Calculated properties

Compound & Space group & Theory & Bulk modulus [GPa] \\
\hline
FeCu4S4 & I-42m & MACE-MPA-0 (machine-learned potential) & 65 \\
InMgZr$_2$ & I4/mmm & PET-OMat-S (machine-learned potential) & 76 \\
CNY$_4$ & Imma & MACE-MPA-0 (machine-learned potential) & 70 \\
CdHgSe$_2$ & Cm & SevenNet-0+D3(BJ) (machine-learned potential) & 49 \\
Au$_3$C$_6$K$_2$Na & C2/m & PET-OMat-S (machine-learned potential) & 35 \\
Ga$_6$HfNb$_4$Ti & C2/m & PBEsol & 148 \\
LiMgAs & F-43m & HSE06 & 51 \\
Fe$_{12}$GaSn & P2/m & PET-OMat-S (machine-learned potential) & 133 \\